Simulation summary

Formula; Space group; Theory; Shear modulus of elasticity [GPa]; Modulus of elasticity [GPa]
orthorhombic CuGd3O6; Amm2, no. 38; r2SCAN+U; 50; 133
MgSiSbP; I212121; r²SCAN; 29; 74